formula  symmetry  system  theory  result
Ge5SnSe4Te2  Pmm2  -  r²SCAN  density of electronic states g(E) within roughly 0.4 eV on either side of the Fermi level 0.296 states/eV per atom
Co1 Ni1 Si2  Pmn2₁  +5.4% shear deformation between [010] and [001]  r²SCAN  density of electronic states g(E) within roughly 0.4 eV on either side of the Fermi level 0.384 states/eV per atom; strain energy E_s 16.43 meV/atom; shearing stress (τ) 8.321 GPa
Ge3 Mo1 S4 Se4  P3m1  -  DFT-LDA  density of electronic states g(E) within roughly 0.4 eV on either side of the Fermi level 0.392 states/eV per atom
Al7 Ni1 Rh2 Ru4  C2/m  -  r²SCAN+SOC  density of electronic states g(E) within roughly 0.4 eV on either side of the Fermi level 0.290 states/eV per atom
N3 P5 Sn4  R3  -  r²SCAN  density of electronic states g(E) within roughly 0.4 eV on either side of the Fermi level 0.191 states/eV per atom
Au3 Ni4  I4/mmm  spin-polarized, FM  HSE  density of electronic states g(E) within roughly 0.4 eV on either side of the Fermi level 0.288 states/eV per atom; spin polarization ratio near the Fermi energy -32.53 %; largest local spin magnetic moment μ_spin 0.868 Bohr magnetons
Ag1 Ca1 Mg1 Sr1  Cm  -  GGA-PBEsol  density of electronic states g(E) within roughly 0.4 eV on either side of the Fermi level 0.762 states/eV per atom; max. Γ phonon freq. (computed cell) 212.9 cm-1; relative energy vs. Pm ordering -1.998 meV/atom
Ga1 Mo1 Zr4  P4/mcc  -  HSE  density of electronic states g(E) within roughly 0.4 eV on either side of the Fermi level 0.760 states/eV per atom; VRH shear modulus G 37.77 GPa; VRH-averaged elastic modulus E 102.6 GPa; C11 171.8 GPa; C12 100.8 GPa; C13 91.19 GPa
C₄H₂N₂Te₄  P2₁/c  under an applied pressure of 4.5 GPa  DFT-LDA  density of electronic states g(E) within roughly 0.4 eV on either side of the Fermi level 0.309 states/eV per atom
As4 Be2 Ge1 Si1  P1  -  GGA-PBEsol  density of electronic states g(E) within roughly 0.4 eV on either side of the Fermi level 0.043 states/eV per atom; relative energy vs. I4̄ ordering 30.32 meV/atom
Fe2Pt2Pd5  C2/m  spins ferromagnetic  GGA-PBEsol  density of electronic states g(E) within roughly 0.4 eV on either side of the Fermi level 0.969 states/eV per atom; spin polarization ratio near the Fermi energy -16.04 %; largest local spin magnetic moment μ_spin 3.135 Bohr magnetons
La4AsSe7  P-4m2  on the lattice of La4AsTe7  r²SCAN  density of electronic states g(E) within roughly 0.4 eV on either side of the Fermi level 0.213 states/eV per atom